Calculations on an O atom (neighbours Zn at 1.96 Å (which has 4 O), In at 2.18 Å (6 O), In at 2.26 Å (6 O), In at 2.38 Å (6 O); 3.27 Å from the defect) at an O vacancy (charge 0; the missing O was bonded to 1 In and 3 Zn; nearest metals Zn at 1.8 Å, Zn at 1.8 Å, Zn at 1.8 Å, In at 2.2 Å and Zn at 3.1 Å) in In-Zn-O in the amorphous phase (In:Zn at. ratio 1:3) (smeared by 1 eV, energy axis anchored to the peak position measured for ZnO) with r2SCAN with half a core hole (remark: such values missed their lab check; a learned potential made the glass; includes a lasting rearrangement of the glass) yield a rising-edge energy at 0.25 Mb in the O K-edge absorption spectrum of 530.74 eV, an O K-edge absorption centroid position in the 528–548 eV window of 538.20 eV, a location of the 1st of 2 maxima in the O K-edge absorption cross-section of 532.8 eV and a hν at the 2nd of 2 O K-edge absorption maxima of 537.9 eV. Calculations on an In atom (with a share of the trapped electrons; neighbours O at 2.13, 2.14, 2.18 and 2.19 Å; nearest metal Ga at 2.66 Å; 2.27 Å from the defect) at an O vacancy holding one H (charge -1; as H on metal; the missing O was bonded to 1 In and 2 Ga; nearest metals Ga at 1.6 Å, Ga at 1.8 Å, In at 2.3 Å, Zn at 3.2 Å and Zn at 3.2 Å) in amorphous InGaZnO4 of low density (4.75 g/cm³) with LAK ΔSCF on r2SCAN geometries (remark: not checked against measurements; a learned potential made the glass; metals trap two of the electrons, and in HSE06 such forms are almost never as stable as charge +1; without the cell's charged background, about 0.2 eV higher per unit of positive charge) yield an In 3d core-level shift (CLS) from the mean In binding energy in the pristine film of -0.17 eV. Calculations on an O atom (bonded to 2 Si at 1.60 to 1.61 Å with an angle of 141°; 6.3 Å into the amorphous SiO2 from the interface) in a stack of a-Al2O3 on a-SiO2 with DFT-HSE06 (remark: one small model of the interface) yield an IAO atomic charge of oxygen in the electronic ground state of -0.92 e. Calculations on one Nb atom on a free-standing h-BN monolayer with a four-atom vacancy (one B atom plus its three nearest neighbors removed) (at its adsorption site) with r2SCAN+rVV10 yield a q_Bader(Nb) of 0.81 e, a m_Hirshfeld(Nb) of 3.01 μB, a total magnetic moment of 5 μB and a d_min(Nb–B) of 2.44 Å. With DFT-PBEsol, we obtain for Li-Ga co-doped wurtzite ZnO with 8.33% Li and 8.33% Ga on the cation sites (relaxed lattice parameters and positions (zero stress), one Zn40Li4Ga4O48 SQS, no configurational averaging) (remark: not checked against measurements) a k_t² of 7.4 %. With transition-state theory on r2SCAN+rVV10, we obtain for the reaction O-H* + Hf(MeCp)2Me(OMe) → O-Hf(MeCp)2(OMe)* + CH4 (Hf(MeCp)2Me(OMe) = methoxo(methyl)bis(methylcyclopentadienyl)hafnium) at a full inhibitor layer of trimethoxy(propyl)silane (bound by Si(nPr)(OMe)3 + H* → SiC5H13O2* + CH4O; 2.5 per nm²) on non-crystalline HfO2 with 6.7 surface OH groups per square nanometer (10 Pa gas pressure, 1.19 nm² cell) (remark: not checked against measurements; from a constrained structure, not a true saddle; one patch of a glass that a learned potential made; the final products' energy is unknown; with estimated vibrations) a log10 of the net rate per site in s⁻¹ at 150 °C, ignoring competing reactions of -51.0, a log10 of the net rate per site in s⁻¹ at 250 °C, ignoring competing reactions of -42.2 and a log10 of the net rate per site in s⁻¹ at 350 °C, ignoring competing reactions of -36.2. With PBE0-D3(BJ)/SMD//B3LYP-D4 with 12 explicit outer waters, we obtain for the conversion of aqueous [Au(H2O)2]⁺ and NO3⁻ into dissolved [Au(NO3)(H2O)] plus H2O (ligand, in any protonation state: nitrate) (remark: the same calculation in ωB97M-V/SMD missed its lab check; the method's mean absolute error on like measurements is 2.2 log units) a decadic logarithm of the complexation constant at 25 °C of 0.0. Calculations on Si(100)-(2×1):H (one H on each dimer atom) with 1.7 H per nm² replaced by Br (1.18 nm² supercell) with r2SCAN+rVV10 yield a Q_Bader (mean, before modification) of surface Si that ends up bonded to 1 added Br of 0.68 e, a post-modification mean Bader charge of surface Si bound to 1 added Br of 0.51 e, a pre-modification average Si–Si back-bond distance (bonds that remain unbroken) at surface Si sites that bind 1 added Br of 2.373 Å and an average backbond length to Si after the modification for surface Si bound to 1 of the added Br (intact backbonds only) of 2.372 Å. With r2SCAN-D4//PBE0-D3(BJ), we obtain for the gas-phase reaction P(OSiMe3)3 → P(OSiMe3)2 + OSiMe3 (remark: not checked against measurements) a bond dissociation enthalpy at 298 K of 428.1 kJ/mol. With rev-vdW-DF2, we obtain for the surface reaction Ni(CH3N(CH3)CH2CHN(CH3)CH3)Cl2(ads) → NiCl2(ads) + CH3N(CH3)CH2CHN(CH3)CH3(ads) on Si-terminated NiSi2(111) (remark: this method puts whole depositions too far uphill) a ΔE of reaction with adsorbates at infinite separation of -1.52 eV. Calculations on the gas-phase dissociative electron attachment e⁻ + Zn(CH2tBu)Cl → ZnCl⁻ + CH2tBu with r2SCAN-D4//ωB97X-D3(BJ) (remark: not checked against measurements) yield a thermochemical threshold Eth(0 K) of 0.86 eV. Calculations on Sn on Al's site in wurtzite AlN [P63mc] with r2SCAN with HSE06 band edges (remark: such peaks were too low in GaN; this method missed its lab check on levels) yield a PL band maximum ħω_max for radiative capture of a VBM hole in charge state -1 of 3.32 eV.